{"formula": "stannite copper cadmium tin selenide", "sg": "I4̄2m, no. 121", "case": "Be on the Cu site (BeCu), substituted fraction x = 1/10", "xc": "PBEsol", "energy of substitution [eV]": -0.3}
{"formula": "ZrGe₂O₆", "sg": "P3̄1m, no. 162", "case": "(101̄1) surface, film 12.4 angstroms in thickness", "xc": "SevenNet-0 (machine-learned potential)", "E_surf [J m⁻²]": 1.0}